isolated neutral Be–Ru diatomic system, sign convention: + for a positive Ru end, state: lowest found
functional: scalar-relativistic r2SCAN
dipole moment (0.125 Å apart): 1.78 D
dipole moment (0.15 Å apart): 1.80 D
dipole moment (0.2 Å apart): 1.81 D
dipole moment (0.25 Å apart): 1.83 D
dipole moment (0.3 Å apart): 1.85 D
dipole moment (0.35 Å apart): 2.00 D

HfZrO4 (P21), Cu on Hf's site, an ordered alloy
functional: r2SCAN with HSE06 band edges
remark: this method missed its lab check on levels
zero phonon line (electron capture at charge -1): 3.79 eV
relaxation energy (electron capture at charge -1): 0.74 eV
mean phonon energy (electron capture at charge -1): 62 meV
lower bound on the Huang Rhys factor (electron capture at charge -1): 12.1
classical barrier to nonradiative capture (electron capture at charge -1): 3.12 eV
emission width at 300 K (electron capture at charge -1): 0.55 eV